Computed values

* Ta3NbMo2 (space group P4/mmm): optB88-vdW N(E) within ~0.2 eV of EF 0.972 states/eV per atom
* MgY3N (magnesium yttrium nitride) (space group No. 221): DFT (LDA) N(E) within ~0.2 eV of EF 1.011 states/eV per atom
* ZrRuPdGa intermetallic (space group No. 216): HISS N(E) within ~0.2 eV of EF 0.550 states/eV per atom, mean Fermi speed 4.933 10⁵ m/s
* NbMo2Se2Te4 (space group P3m1), -4.5% biaxial strain in the (0001) plane, other dimensions held: hybrid DFT (HSE06) N(E) within ~0.2 eV of EF 0.345 states/eV per atom
* La2Ag2SiAl (space group No. 156): r²SCAN+SOC N(E) within ~0.2 eV of EF 0.672 states/eV per atom
* Ta2Li intermetallic (space group No. 11): DFT (r2SCAN) N(E) within ~0.2 eV of EF 1.014 states/eV per atom
* IrRu2 intermetallic (space group No. 139): r²SCAN+SOC N(E) within ~0.2 eV of EF 0.936 states/eV per atom
* Y2Pt3PdSi2 (space group P3m1), on the lattice of Y2Pt3PdGa2: hybrid DFT (HSE06) N(E) within ~0.2 eV of EF 0.369 states/eV per atom
* α-Sn (space group Fd-3m), +3% biaxial strain in the (001) plane: r²SCAN+D3(BJ) N(E) within ~0.2 eV of EF 0.046 states/eV per atom, energy relative to the unstrained structure 12.49 meV per atom, average in-plane stress (tensile positive) 1.871 GPa
* ZrTi2RuN4 (zirconium titanium ruthenium nitride) (space group No. 160): hybrid DFT (HSE06) N(E) within ~0.2 eV of EF 0.181 states/eV per atom
* Ag2Al intermetallic (space group No. 15), constrained to the Ag2In lattice: DFT (r2SCAN) N(E) within ~0.2 eV of EF 0.321 states/eV per atom
* PtPdAgMg (space group Pmmm): DFT (r2SCAN) N(E) within ~0.2 eV of EF 0.365 states/eV per atom, mean Fermi speed 7.294 10⁵ m/s, directionally averaged bare plasma frequency 6.550 eV, mean ρ0 × λ over crystal directions 10.15 10⁻¹⁶ Ω m²
* CdI2-type vanadium ditelluride, -4.5% (0001) biaxial strain: DFT (LDA) N(E) within ~0.2 eV of EF 0.887 states/eV per atom, mean Fermi speed 2.917 10⁵ m/s, spin polarization near EF -3.04 %, maximum local spin moment 0.246 μ_B, energy relative to the unstrained structure 33.52 meV per atom, average in-plane stress (tensile positive) -5.144 GPa
* WRu3 intermetallic (space group No. 25): WC N(E) within ~0.2 eV of EF 0.864 states/eV per atom, mean Fermi speed 4.467 10⁵ m/s
* HfCdGa2 (space group P4/mmm): DFT (r2SCAN) N(E) within ~0.2 eV of EF 0.299 states/eV per atom, mean Fermi speed 8.159 10⁵ m/s
* kotulskite (PdTe) (space group P63/mmc), -2.25% uniaxial strain along [0001], other dimensions held: DFT (r2SCAN) N(E) within ~0.2 eV of EF 0.500 states/eV per atom, mean Fermi speed 5.926 10⁵ m/s, energy relative to the unstrained structure 5.292 meV per atom, uniaxial stress (tension positive) -3.643 GPa
* NiB (nickel monoboride) (space group No. 141): DFT (PBEsol) N(E) within ~0.2 eV of EF 0.576 states/eV per atom
* Ti2ZnGe3 (titanium zinc germanide) (space group No. 38): DFT (r2SCAN) N(E) within ~0.2 eV of EF 0.474 states/eV per atom
* Ti2RhPtGa2 intermetallic (space group No. 187), +1.6% (0001) biaxial strain: LAK N(E) within ~0.2 eV of EF 0.515 states/eV per atom
* V3P (vanadium phosphide) (space group No. 223): DFT (r2SCAN) (remark: doubtful: the average over energy may be far from the value at the Fermi level itself, and can even change the other way) N(E) within ~0.2 eV of EF 0.591 states/eV per atom
* Sc3SnO (scandium tin oxide) (space group No. 221), constrained to the La3SnO lattice: DFT (r2SCAN) N(E) within ~0.2 eV of EF 1.641 states/eV per atom
* CdZnSn (space group P63mc), on the lattice of MgZnSn: AM05 N(E) within ~0.2 eV of EF 0.340 states/eV per atom
* ordered Sr0.5Ca0.5Si2 (space group No. 164): r²SCAN-L N(E) within ~0.2 eV of EF 0.156 states/eV per atom
* HfTiRh6 (space group P4/mmm): hybrid DFT (HSE06) N(E) within ~0.2 eV of EF 0.601 states/eV per atom
* Mg3TiRh4 intermetallic (space group No. 123): hybrid DFT (HSE06) N(E) within ~0.2 eV of EF 0.293 states/eV per atom
* HfZrWC2 (space group R3m): hybrid DFT (HSE06) N(E) within ~0.2 eV of EF 0.227 states/eV per atom
* RuCuP (ruthenium copper phosphide) (space group No. 216): SOGGA N(E) within ~0.2 eV of EF 0.466 states/eV per atom, mean Fermi speed 6.313 10⁵ m/s, Voigt–Reuss–Hill shear modulus 71.82 GPa, E_Hill 194.3 GPa, C11 316.7 GPa, C12 172.4 GPa
* Sc2Pd3Pt intermetallic (space group No. 166), constrained to the Sc2Co3Pt lattice: LAK N(E) within ~0.2 eV of EF 0.592 states/eV per atom
* Hf2NiIr intermetallic (space group No. 225): r²SCAN+rVV10 N(E) within ~0.2 eV of EF 0.759 states/eV per atom
* Ru3Pt2Ni (space group P4/mmm), -0.75% biaxial strain in the (100) plane: SCAN N(E) within ~0.2 eV of EF 1.118 states/eV per atom
* RbCo2P2 (rubidium cobalt phosphide) (space group No. 139): DFT (PBEsol) N(E) within ~0.2 eV of EF 0.453 states/eV per atom
* Ga4NP2Sb (space group No. 156), ε_[1-100] = +2%, uniaxial: HISS N(E) within ~0.2 eV of EF 0.063 states/eV per atom, energy relative to the unstrained structure 0.071 meV per atom, uniaxial stress (tension positive) -1.443 GPa